DFT (r2SCAN) run on Ta2W3, (001) film, about 8 Å thick ({100} on the underlying cubic axes), with Mo for the outermost W finished: workfunction = 3.75 eV
DFT (PBEsol) run on Mn3Co (No. 139), (100)-oriented surface, 5.2 Å film (remark: doubtful) finished: workfunction = 4.62 eV
DFT (PBEsol) run on Ti2Co2Pd (P4/mbm), (100) surface, 10.1 Å film finished: workfunction = 4.03 eV
DFT (PBEsol) run on TiNi2Al5, (100) film, about 8 Å thick (on the ordered crystal's own axes), with Pt for the outermost Al finished: workfunction = 4.83 eV